DFT results

At the HISS level, a Si dangling-bond center (•Si≡N3) with its Si replaced by Al near the interface between SiO2 and the underlying Si3N4 (within non-crystalline Si3N4, 2.0 Å from interface no. 1) (remark: one site in one model; the same calculation in HSE06 missed its lab check) shows a thermodynamic charge-state transition energy (0/-1) measured from the valence band top of amorphous Si3N4 of 3.74 eV.